Calculated properties

Al₃Ir₂Ti in P3̄m1 (using the TiNi₂Al₃ cell parameters) was studied in DFT-PBE, where its density of electronic states g(E) within roughly 0.2 eV on either side of the Fermi level equals 0.618 states/eV per atom. Within r2SCAN+D3(BJ), MoSTe in R3m (+2% uniaxial deformation along [11̄00]) is found to have a mean ε_trans of -0.457 %. Within PBE0, Ga₃InTe₄ in P3m1 is found to have a theoretical band-gap energy of 1.46 eV. Within revTPSS, an atomically thin sheet of BiSbS₃ is found to have a CBM depth below vacuum of 5.02 eV. Zn₃CdMg₂O₆ in Cm ((001) biaxial strain, ε = +0.5%) was studied in DFT-PBEsol, where its unit-cell parameter a equals 17.20 Å, its b-axis lattice constant equals 3.289 Å, its lattice parameter c equals 5.642 Å, its density equals 5.012 g/cm³, its mean NN distance equals 1.981 Å and its shortest Cd–X distance (X in the first shell) equals 2.144 Å. Within DFT-PBEsol, thortveitite-type In₂Ge₂O₇ in C2/m (-2.4% uniaxial deformation along [001]) is found to have a longest In bond length in the first coordination shell of 2.209 Å and a mean ε_trans of 0.857 %. Within SCAN, CuPt-ordered AlGaAs₂ ((0001) biaxial strain, ε = +3.6%) is found to have a cell volume per atom of 24.1 Å³/atom. NbTaC2 in P4/mmm was studied in AM05, where its bulk modulus B equals 338 GPa.